Task: estimate the r2SCAN + defect scattering theory result for off-center N_Si in Ru2Si [Pnma] (remark: not checked against measurements).
Answer: direction-averaged residual resistivity per atomic percent in the dilute limit 28.3 μΩ cm per at.%, a-axis residual resistivity per atomic percent in the dilute limit 36.1 μΩ cm per at.%, dρ_0,b/dc (c → 0) 16.1 μΩ cm per at.% and Δρ0,c per at.% in the dilute limit 32.9 μΩ cm per at.%

Q: What does r2SCAN + defect scattering theory give for interstitial O next to a vacancy of Al in Al3Ni [Pnma] (vacancy on the 8d Al site) (remark: not checked against measurements; only metastable, as the same atoms are lower as a pair; another form has nearly the same energy)?
A: The direction-averaged residual resistivity per atomic percent in the dilute limit is 37.6 μΩ cm per at.%, the a-axis residual resistivity per atomic percent in the dilute limit is 42.1 μΩ cm per at.%, the dρ_0,b/dc (c → 0) is 32.0 μΩ cm per at.% and the Δρ0,c per at.% in the dilute limit is 38.7 μΩ cm per at.%.

Task: estimate the r2SCAN + defect scattering theory result for a defect pair of O in an interstitial position and a Ta-site vacancy in Al3Ta (tantalum trialuminide) [I4/mmm] (Al3Ti-type structure) (remark: not checked against measurements; only the initial slope, as a whole at.% may add far less; spin-orbit coupling would change it).
Answer: direction-averaged residual resistivity per atomic percent in the dilute limit 83.4 μΩ cm per at.%, a-axis residual resistivity per atomic percent in the dilute limit 94.6 μΩ cm per at.% and Δρ0,c per at.% in the dilute limit 60.9 μΩ cm per at.%

Q: What does LAK + defect scattering theory give for the rearranged defect originating from N_Nb in Nb3Al (triniobium aluminide) [Pm-3n] (remark: not checked against measurements; the lattice has imaginary phonons in one or more functionals; may not be converged with the cell's size; a host atom left its site as it relaxed; may depend on the cell's size)?
A: The dρ_0/dc (c → 0) is 64.8 μΩ cm per at.%.

Q: What does r2SCAN + defect scattering theory give for a defect pair of N in an interstitial position and a Mo-site vacancy in Mo5Si3 (pentamolybdenum trisilicide) [I4/mcm] (vacancy on the 16k Mo site, in a hole beside the vacant site) (remark: not checked against measurements)?
A: The direction-averaged residual resistivity per atomic percent in the dilute limit is 58.5 μΩ cm per at.%, the a-axis residual resistivity per atomic percent in the dilute limit is 56.7 μΩ cm per at.% and the Δρ0,c per at.% in the dilute limit is 62.2 μΩ cm per at.%.

Q: What does LAK + defect scattering theory give for O at a vacancy of Pt near Pt on Al's site in AlPt [P2_13] (remark: not checked against measurements; only the initial slope, as a whole at.% may add far less)?
A: The dρ_0/dc (c → 0) is 204 μΩ cm per at.%.

Task: estimate the RPBE + defect scattering theory result for interstitial N next to a vacancy of Hf in HfAl [Cmcm] (remark: not checked against measurements; only metastable, as the same atoms are lower as a pair).
Answer: direction-averaged residual resistivity per atomic percent in the dilute limit 50.3 μΩ cm per at.%

Q: What does r2SCAN + defect scattering theory give for a defect pair of Ta in an interstitial position and a Co-site vacancy in CoSi2 (cobalt disilicide) [Fm-3m] (in a hole beside the vacant site) (remark: not checked against measurements; probably only metastable against splitting into two defects)?
A: The dρ_0/dc (c → 0) is 18.7 μΩ cm per at.%.